## O vacancy next to 2 substitutional Y on 2 Hf sites near the amorphous SiO2/monoclinic HfO2(001) interface, distance to interface 1 = 0.2 Å, in m-HfO2
HSE results
remark: one site in one model; the defect moves or rebonds away from this site; a hybrid's energy for a metal is a doubtful reference; not checked against measurements
passivation reaction energy (negative if exothermic) exchanging atoms with hcp Y and hcp Hf (Fermi level at mid-gap of monoclinic HfO2): 0.89 eV